Cu(111) (clean surface), MoCl5 adsorbed on a full inhibitor layer of pyridine (bound by pyridine → C5H4N* + ½ H2; 4.7 per nm²), less one molecule per cell,, 1.48 nm² periodic slab model by r2SCAN+rVV10 => closest Mo···C contact, Mo of the molecule to C of an inhibitor 2.66 Å, closest Cl···Cu contact, Cl of the molecule to Cu of the surface 2.36 Å, height of the precursor Mo atom above the topmost heavy atom of the undisturbed layer -0.1 Å, net charge of the adsorbed molecule by Bader charge analysis -1.45 e